Computed values

When Ti2CrCoRh2Al2 [P-4m2] is calculated with r2SCAN, the number of electrons in occupied 4d states per Rh atom is 8.3, the occupied Rh 4d band centre relative to E_F is -3.53 eV, the number of electrons in occupied 3p states per Al atom is 2.5 and the occupied Al 3p band centre relative to E_F is -3.43 eV.
We ran r²SCAN+rVV10 shifted to the HSE06 gap on K5LiO2S [P4/mmm] and found that its computed onset energy in excess of the band gap E_g is 0.29 eV, its photon energy hν at the 10 per micron onset of direct absorption is 3.36 eV, its α_direct at λ = 589 nm is 0.00 per μm and its ideal PCE at 0.5 μm absorber thickness (direct transitions only) is 6.2 %.
When SrCa2Cl6 [#162] is calculated with r²SCAN+rVV10, the ΔH_f is -2.82 eV per atom.
We ran r2SCAN on PdAu [#221] and found that its mean atomic volume is 16.3 Å^3/atom.
We ran r²SCAN+rVV10 on Cs3Y2HfS6 [C2/m] and found that its mean atomic volume is 27.1 Å^3/atom.
We ran r2SCAN on MgRh2Zn2 [C2/m] and found that its density of states at the Fermi energy is 0.46 per eV per atom.
When ScRuRhSb [#216] is calculated with r2SCAN, the shortest Ru–Sb bond length is 2.77 Å, the shortest Sc–Rh bond length is 2.77 Å and the shortest Sc–Ru bond length is 2.77 Å.
We ran r2SCAN on aluminum tantalate [#109] and found that its ΔH_f is -3.17 eV per atom.
We ran r2SCAN on SrPdGa4 [#51] and found that its ΔH_f is -0.47 eV per atom.
When Hg4ZnTe5 [#160] is calculated with r²SCAN+rVV10, the density of states at the Fermi energy is 0.003 per eV per atom.
When GdMgGa [#189] is calculated with r2SCAN, the modulus of rigidity (G) is 48.8 GPa, the elastic modulus is 116 GPa, the Poisson's ratio is 0.19, the crystal density is 6.06 g/cm^3, the bulk modulus is 61.9 GPa and the A^U is 0.33.
We ran r2SCAN on Ti6N5 [C2/m] and found that its real part of the dielectric function at 633 nm is -15 and its dielectric loss factor ε″ at 633 nm wavelength is 21.
We ran r2SCAN on LaPdP [#109] and found that its La 5d projected DOS at the Fermi level (states/eV per La atom) is 0.54, its La 4f projected DOS at the Fermi level (states/eV per La atom) is 0.055, its Pd 4d projected DOS at the Fermi level (states/eV per Pd atom) is 0.11 and its P 3p projected DOS at the Fermi level (states/eV per P atom) is 0.16.
We ran r2SCAN on Pd3PtB [#74] and found that its volume-normalized absorption cross section of a small nanosphere in water (400–700 nm) is 21 μm²/μm³ and its volume-normalized absorption cross section of a small nanosphere in water (700–1350 nm) is 4.5 μm²/μm³.
We ran r2SCAN on Ba2MgNpO6 [#225] and found that its electron band mass is 24.00 m_0.
When Ba2Pd4GeSb3 [#115] is calculated with r2SCAN, the mean Bader effective charge Q_B of Ba is 1.29 e, the mean Bader effective charge Q_B of Pd is -0.59 e, the mean Bader effective charge Q_B of Ge is -0.02 e and the mean Bader effective charge Q_B of Sb is -0.07 e.